Calculated properties

Task: estimate the HSE06 hybrid DFT result for wolframite NiWO₄ (-1% equibiaxial strain in (001)) (remark: not the ground state).
Answer: distance from tungsten to the furthest atom in its first coordination sphere 2.103 Å and (001) out-of-plane strain 0.764 %